Within r2SCAN-L, BaIr2BAs [I4mm] is found to have a theoretical energy band gap of 0.00 eV.
Within r2SCAN+SOC, Na substituting for Sr (8-fold site) in SrHfO3 [Cmcm] (1 in 8) is found to have a ΔE_sub of 5.15 eV.